First-principles data

Formula, System, Method, Density of electronic states g(E) within roughly 0.2 eV on either side of the Fermi level [states/eV per atom]
SrFeN2, "(110) film, about 9 Å thick (on the ordered crystal's own axes)", PBEsol, 0.628